Calculated properties

[r2SCAN meta-GGA] 1T-TiSe2, sheet, thickness of 2 layers: D(E) averaged from about 0.2 eV below to about 0.2 eV above EF = 0.226 states/eV per atom
[rev-vdW-DF2] stishovite (SiO2) in P4_2/mnm, neutral O self-interstitial (O_i), 48-atom simulation cell, O-rich chemical potentials (remark: doubtful: it includes the strain energy of another functional's geometry): ΔEf = 5.52 eV
[DFT-LDA] TaMoN2 in P-3m1: D(E) averaged from about 0.2 eV below to about 0.2 eV above EF = 0.384 states/eV per atom, avg. Fermi velocity vF = 6.291 10⁵ m/s
[DFT (PBEsol)] KCuMnS2 in I-4m2: elastic stiffness constant C44 = 12.51 GPa, largest on-site spin moment = 4.037 Bohr magnetons, Poisson's ratio (Voigt–Reuss–Hill average) = 0.286, polycrystalline longitudinal sound velocity = 4.208 km/s, polycrystalline shear wave velocity = 2.303 km/s, elastic Debye temperature θD = 282.9 K